DFT results

free-standing (001) slab of monoclinic (P21/c) Hf<sub>0.5</sub>Zr<sub>0.5</sub>O<sub>2</sub> with 6 cation layers, Hf and Zr in alternate planes, 2×1 cell, bare, doped with 2 N for O and 1 O vacancy per 53 Å² cell, dopants in the second cation layer at the face with the lower vacuum level before doping; r²SCAN on r²SCAN+rVV10 geometries (remark: not checked against measurements); N solution energy E<sub>sol</sub> (NH<sub>3</sub> as source, H<sub>2</sub>O as by-product) 3.189 eV per N; dopant-induced change in the vacuum energy difference across the slab (surface with higher E<sub>vac</sub> before doping minus the opposite surface) -0.15 eV